| Compound | Symmetry | Theory | Result |
|---|---|---|---|
| triclinic BaLaNiNbO6 | P1, No. 1 | r2SCAN+U | second-order elastic constant C44 81.9 GPa; second-order elastic constant C55 81.7 GPa; second-order elastic constant C66 65.2 GPa; second-order elastic constant C14 -0.6 GPa; second-order elastic constant C15 0.9 GPa; second-order elastic constant C16 5.1 GPa |
| monoclinic CsRbSnS3 (cesium rubidium tin sulfide) | C2/m, No. 12 | r2SCAN+rVV10 | second-order elastic constant C44 2.6 GPa; second-order elastic constant C55 12.1 GPa; second-order elastic constant C66 3.7 GPa; second-order elastic constant C15 5.7 GPa; second-order elastic constant C25 -0.4 GPa; second-order elastic constant C35 -3.0 GPa |
| orthorhombic Ta6V5Ru intermetallic | Immm, No. 71 | r²SCAN | second-order elastic constant C44 69.8 GPa; second-order elastic constant C55 75.5 GPa; second-order elastic constant C66 65.4 GPa |
| monoclinic LaYSc3 intermetallic | C2/m, No. 12 | r²SCAN | second-order elastic constant C46 -12.6 GPa |